Calculated properties

We ran HSE06 ΔSCF on r²SCAN+rVV10 geometries on a C atom (in a molecule with no bond to the surface; bonded to 3 H and Si) of intact adsorbed SiHMe(OEt)2 on α-cristobalite SiO2(101) surface with 4.9 single silanol groups per nm² (adsorbed at an areal density of 0.61/nm²) (remark: not checked against measurements) and found that its core-level C 1s binding-energy shift (relative to C bonded to 3 H and Si in gaseous SiHMe(OEt)2) is 0.17 eV.